Computed values

* KSn2VF8 (P-1): r²SCAN with spin–orbit coupling magnetic anisotropy constant 0.031 MJ/m³, magnetic anisotropy energy 0.036 meV per magnetic atom
* ordered Hg$_{0.25}$Zn$_{0.75}$Te (Pmn2$_1$, No. 31): r²SCAN+rVV10 field gradient Vzz (Hg) -2.14 ×10²¹ V/m², field gradient's asymmetry (Hg) 0.16, quadrupole coupling size (Hg) 20.0 MHz, highest NQR line (Hg) 10.1 MHz
* orthorhombic gallium ferrite (Pna2$_1$, No. 33): DFT (r2SCAN) Curie temperature 326 K [experiment: Curie temperature 260 K]
* Au$_2$PtSc$_3$ (P4/mmm, No. 123): DFT (r2SCAN) field gradient Vzz (Au) 0.91 ×10²¹ V/m², field gradient's asymmetry (Au) 0.00, quadrupole coupling size (Au) 12.0 MHz, highest NQR line (Au) 5.99 MHz